According to DFT (PBEsol), Ba12Hf6Zr5TiO36 (Pmmm, #47) has a D_calc of 7.35 g/cc and a signed distance to the hull of all other phases (positive above) of 2 meV per atom. According to DFT (r2SCAN), CdZnSiTe4 (I-4, #82) has a D_calc of 5.20 g/cc, a signed distance to the hull of all other phases (positive above) of 17 meV per atom and a cohesive energy of 2.68 eV per atom. At the DFT (r2SCAN) level, pseudowollastonite-type SrGeO3 (C2/c) shows a D_calc of 4.33 g/cc, a signed distance to the hull of all other phases (positive above) of -35 meV per atom and a cohesive energy of 5.36 eV per atom. In experiments on SrGeO3 (triclinic, P-1), the density is 4.47 g/cm³ (direct density measurement). At the r2SCAN+rVV10 level, ScSbSe3 (P63/m, #176) shows a D_calc of 4.48 g/cc, a signed distance to the hull of all other phases (positive above) of 32 meV per atom and a cohesive energy of 4.11 eV per atom. At the DFT (r2SCAN) level, L12 Cu3Al shows a D_calc of 7.48 g/cc, a signed distance to the hull of all other phases (positive above) of 11 meV per atom, a cohesive energy of 4.01 eV per atom and a total DOS at the Fermi energy of 0.28 per eV per atom. At the r2SCAN+rVV10 level, Cd3In2Se6 (P-3m1) shows a D_calc of 5.53 g/cc, a signed distance to the hull of all other phases (positive above) of 112 meV per atom, a cohesive energy of 2.92 eV per atom and a total DOS at the Fermi energy of 0.26 per eV per atom. At the DFT (r2SCAN) level, InTa6S8 (P-3, #147) shows a D_calc of 8.94 g/cc, a signed distance to the hull of all other phases (positive above) of 36 meV per atom, a cohesive energy of 5.94 eV per atom and a total DOS at the Fermi energy of 0.22 per eV per atom. At the r2SCAN+U level, MoF3 (R-3c) shows a D_calc of 4.48 g/cc and a signed distance to the hull of all other phases (positive above) of -287 meV per atom. As measured, it has a density of 4.64 g/cm³ (hexagonal, 298 K). At the DFT (r2SCAN) level, Hg (Immm) shows a D_calc of 12.54 g/cc, a cohesive energy of 0.46 eV per atom and a total DOS at the Fermi energy of 0.223 per eV per atom. Experimentally, Hg (rhombohedral, R-3m) has a density of 14.2 g/cm³ (220 K). Experimentally, Hg (solid, R-3m) has a cohesive energy of 0.69 eV per atom. At the r2SCAN+rVV10 level, Ba8PtHf7O24 (C2/m, #12) (spin polarization neglected) shows a D_calc of 8.28 g/cc and a cohesive energy of 6.94 eV per atom. At the DFT (r2SCAN) level, LaMg2TaN4 (P3121, #152) shows a D_calc of 6.01 g/cc, a signed distance to the hull of all other phases (positive above) of 46 meV per atom and a cohesive energy of 5.64 eV per atom. According to DFT (r2SCAN), Bi3Rh3O11 (P-3m1) has a D_calc of 8.91 g/cc, a signed distance to the hull of all other phases (positive above) of 102 meV per atom, a cohesive energy of 4.18 eV per atom and a total DOS at the Fermi energy of 0.49 per eV per atom. According to HSE06+D3, Ga2S (P-3m1, #164) has a D_calc of 5.35 g/cc and a signed distance to the hull of all other phases (positive above) of 226 meV per atom. Experimentally, Ga2S (hexagonal) has a density of 4.18 g/cm³. According to DFT (r2SCAN), NaCd14In (Amm2, #38) has a D_calc of 7.97 g/cc, a signed distance to the hull of all other phases (positive above) of 37 meV per atom, a cohesive energy of 1.16 eV per atom and a total DOS at the Fermi energy of 0.28 per eV per atom. At the DFT (r2SCAN) level, Mn10FeGe9N20 (I-4, #82) shows a D_calc of 5.47 g/cc, a signed distance to the hull of all other phases (positive above) of 27 meV per atom, a cohesive energy of 4.57 eV per atom and a total DOS at the Fermi energy of 0.23 per eV per atom. At the r2SCAN+rVV10 level, Sr2AgSb (Fm-3m, #225) shows a D_calc of 5.49 g/cc, a signed distance to the hull of all other phases (positive above) of 85 meV per atom and a cohesive energy of 3.26 eV per atom. At the r2SCAN+rVV10 level, NbF4 (I4/mmm, #139) shows a D_calc of 4.29 g/cc, a signed distance to the hull of all other phases (positive above) of 21 meV per atom and a cohesive energy of 5.31 eV per atom. In experiments on it, the density is 4.01 g/cm³ (powder, directly observed density). At the r2SCAN+U level, phenakite-type LiZnVO4 shows a D_calc of 3.42 g/cc. Measurements on LiZnVO4 (spinel, Fd-3m) find a density of 4.34 g/cm³ (high-pressure spinel form, X-ray density). According to r2SCAN+rVV10, InGeSiAs (Pmn21, #31) has a D_calc of 4.96 g/cc, a signed distance to the hull of all other phases (positive above) of 54 meV per atom and a cohesive energy of 3.77 eV per atom. According to DFT (r2SCAN), LiAl2 (P63/mmc, #194) has a D_calc of 1.86 g/cc, a signed distance to the hull of all other phases (positive above) of 66 meV per atom, a cohesive energy of 2.99 eV per atom and a total DOS at the Fermi energy of 0.29 per eV per atom. At the r2SCAN+rVV10 level, vacancy-ordered double perovskite Cs2PtI6 shows a D_calc of 5.58 g/cc, a signed distance to the hull of all other phases (positive above) of -77 meV per atom and a cohesive energy of 2.79 eV per atom. At the DFT (r2SCAN) level, SnSi2N2 (Cmc21, #36) shows a D_calc of 4.19 g/cc, a signed distance to the hull of all other phases (positive above) of 182 meV per atom and a cohesive energy of 5.15 eV per atom. At the DFT (r2SCAN) level, Sc2TiN3 (P-3m1) shows a D_calc of 4.68 g/cc, a signed distance to the hull of all other phases (positive above) of 1 meV per atom, a cohesive energy of 6.62 eV per atom and a total DOS at the Fermi energy of 0.22 per eV per atom. According to r2SCAN+rVV10, HfSe2S (P21/m, #11) has a D_calc of 6.86 g/cc, a signed distance to the hull of all other phases (positive above) of -6 meV per atom and a cohesive energy of 5.06 eV per atom.